Computed values

LaRh₂GaSb (P4/nmm)
functional: r2SCAN
resistivity times mean free path along worst axis: 22.6 ×10⁻¹⁶ Ω m²